First-principles data

B3 AlSb, Ta-for-Al substitution (TaAl), neutral, 2 unpaired electrons; r2SCAN; displacement of Ta from the lattice site 0.01 Å